DFT results

- TlNbI₃BrCl₂ (111) surface in P1: r2SCAN+rVV10 surface energy σ 0.10 J/m2
- ZnBr₂ (110) surface in Ibam: r2SCAN+rVV10 surface energy σ 0.10 J/m2
- AgCd₂InS₄ (110) surface in I4̄: r2SCAN+rVV10 (remark: may be polar) surface energy σ 0.65 J/m2
- Co3Be4B2 in P-62m, (0001) surface, no spin: r2SCAN surface energy σ 2.20 J/m2
- CsCuO(O₂) in P2₁/c, (010)-oriented surface: r2SCAN+U surface energy σ 0.18 J/m2
- Sr₂TiGeO₆ (211) surface in Fm3̄m: r2SCAN surface energy σ 1.20 J/m2
- BaPt3Zn2 in P6/mmm, (30-31) surface: r2SCAN surface energy σ 1.22 J/m2
- VS₃ (111) surface in Pnnm: r2SCAN surface energy σ 0.46 J/m2
- Zr₃Ag (311) surface in Pm3̄m: r2SCAN+rVV10 surface energy σ 1.92 J/m2
- YMnCo₄ (111) surface in F4̄3m: r2SCAN surface energy σ 1.90 J/m2
- Ga₂TaNb₃O₁₂ (100) surface in C2/m: r2SCAN surface energy σ 0.82 J/m2
- Zr₅Mo (111) surface in C2/m: r2SCAN surface energy σ 1.75 J/m2
- Li₂In₃Sn₃ (031) surface in Imm2: r2SCAN surface energy σ 0.57 J/m2
- MgAlNOF₆ (110) surface in Ima2: r2SCAN+rVV10 surface energy σ 0.65 J/m2
- Bi₄PdTe₃ (0001) surface in R3m: r2SCAN+rVV10 surface energy σ 0.26 J/m2
- Ge2As2S7 in Pna21, (001) surface: r2SCAN surface energy σ 0.01 J/m2
- Li₄SiSb₃ (211) surface in Im3̄m: r2SCAN (remark: perhaps lowered by a distortion) surface energy σ 0.09 J/m2
- Be₆SnTe₈ (103) surface in P4̄2m: r2SCAN+rVV10 (remark: may be polar) surface energy σ 0.59 J/m2
- Sc₃Pd₂Au₄ (112) surface in I4/mmm: r2SCAN surface energy σ 1.29 J/m2
- Cu13Al2SnS16 in I-42m, (101) surface: r2SCAN surface energy σ 0.56 J/m2
- tetrarooseveltite (BiAsO₄), (101)-oriented surface: r2SCAN surface energy σ 0.56 J/m2
- NaAgIn₂Se₄ (011) surface in P2/c: r2SCAN+rVV10 surface energy σ 0.52 J/m2
- Fe₂HfGe (311) surface in Fm3̄m, non-spin-polarized: r2SCAN+rVV10 surface energy σ 3.12 J/m2
- YbMgB24C4 in Imm2, (011) surface: r2SCAN (remark: may be polar) surface energy σ 3.05 J/m2